{"compound": "ScOBr", "space_group": "Pmmn", "method": "r²SCAN+D4", "electron density-of-states effective mass [m_0]": 3.41, "minimum interband spacing to the next-higher band over near-edge electron states [eV]": 0.31, "m*e along the lightest axis [m_0]": 0.80, "interband spacing to the next-higher band at the electron band edge [eV]": 0.38, "valence-band DOS effective mass [m_0]": 5.19, "minimum VB1–VB2 splitting over states near the VBM [eV]": 0.00}
{"compound": "RuBi4I2", "space_group": "I4/m", "method": "r²SCAN+rVV10", "electron density-of-states effective mass [m_0]": 2.28, "m*e along the lightest axis [m_0]": 0.65, "electron effective mass in the heaviest direction [m_0]": 0.77, "interband spacing to the next-higher band at the electron band edge [eV]": 0.09, "valence-band DOS effective mass [m_0]": 7.51, "effective hole mass mh* along the direction of smallest mass [m_0]": 1.17}
{"compound": "Ba2YAuO6", "space_group": "Fm-3m", "method": "DFT-r2SCAN", "electron density-of-states effective mass [m_0]": 4.67, "m*e along the lightest axis [m_0]": 0.56, "electron effective mass in the heaviest direction [m_0]": 0.56, "interband spacing to the next-higher band at the electron band edge [eV]": 0.13, "valence-band DOS effective mass [m_0]": 14.22, "effective hole mass mh* along the direction of smallest mass [m_0]": 4.69}
{"compound": "Zn2P2Se6", "space_group": "C2/m", "method": "DFT-r2SCAN", "electron density-of-states effective mass [m_0]": 0.27, "m*e along the lightest axis [m_0]": 0.18, "electron effective mass in the heaviest direction [m_0]": 0.65, "interband spacing to the next-higher band at the electron band edge [eV]": 0.85, "valence-band DOS effective mass [m_0]": 1.27, "effective hole mass mh* along the direction of smallest mass [m_0]": 0.43}